formula	case	theory	remark	energy of the non-flat (heaped or upright) geometry referenced to the flat-lying geometry [eV]
Zn4 cluster adsorbed on monolayer MoSe2	unreacted with the surface	HSE06+D3(BJ)//r²SCAN+rVV10	the same calculation in r2SCAN+rVV10 missed its lab check	0.12
Cu_4 cluster on the clean IrO2(110) surface	unreacted with the surface	DFT-PBEsol	the same calculation in r2SCAN+rVV10 missed its lab check; may include a change of the surface itself; the thin slab distorts	1.11
a 5-atom Fe cluster on Ir(111)	unreacted with the surface	r²SCAN+rVV10	this method missed its lab check	0.99
a 6-atom Al cluster on bare RuAl(110)	unreacted with the surface	RPBE	the same calculation in r2SCAN+rVV10 missed its lab check; a larger cell may hold a lower, longer shape	0.98
3-atom Mg cluster supported on α-cristobalite SiO2(101) with a single-silanol density of 4.9 nm⁻²	unreacted with the surface	rev-vdW-DF2	the same calculation in r2SCAN+rVV10 missed its lab check; may include a change of the surface itself	0.13
a 6-atom In cluster on bare InP(110)	unreacted with the surface	HSE06+D3(BJ)//r²SCAN+rVV10	the same calculation in r2SCAN+rVV10 missed its lab check; the flat form isn't level	0.55
6-atom Sb cluster on β-Si3N4(10-10) with 4.5 NH2 and 4.5 NH per nm²	unreacted with the surface	rev-vdW-DF2	the same calculation in r2SCAN+rVV10 missed its lab check; the flat form isn't level	-1.05
Sn3 cluster adsorbed on monolayer WS2	unreacted with the surface	rev-vdW-DF2	the same calculation in r2SCAN+rVV10 missed its lab check	0.18